First-principles data

[RPBE] chlorine diffusing through bulk molybdenum (remark: the same calculation in r2SCAN missed its lab check): E(substitutional Cl) − E(most stable Cl state there) = 0.00 eV, relative energy of the Cl interstitial or interstitialcy, referenced to the most stable Cl state there = 2.91 eV